Computed values

According to LDA, In5N2P2As (R3m) has a volume of 21.2 Å³ per atom.
According to HSE06, CsAgS (P-6m2) (on the lattice of RbAgS) has a theoretical band gap of 1.70 eV.
At the AM05 level, Sc2GaAlN4 (C2/m) (remark: doubtful) shows a mean electron effective mass of 0.43 electron masses.
At the HSE06 level, LaNi2 (Fd-3m) (on the lattice of LaRh2) (remark: doubtful: the cells may be in different spin or electronic states, so their differences needn't come from the stated change) shows a lowest optical phonon at the zone centre (negative if imaginary) of 55.67 cm⁻¹.